Computed values

Within r²SCAN, the Sr<sub>Si</sub> defect in zircon (ZrSiO<sub>4</sub>) (remark: this charge state isn't settled) is found to have a Bader charge on Sr for defect charge state q = +4 of 1.64 e, a Bader charge on Sr for defect charge state q = +3 of 1.63 e, a Bader charge on Sr for defect charge state q = +2 of 1.60 e and a Bader charge on Sr for defect charge state q = +1 of 1.60 e.

The Sr<sub>Zn</sub> defect in ordered ZnSe<sub>0.25</sub>S<sub>0.75</sub> (P-43m) (alloy with an ordered atomic arrangement) was studied in r²SCAN, where its Bader charge on Sr for defect charge state q = 0 equals 1.50 e.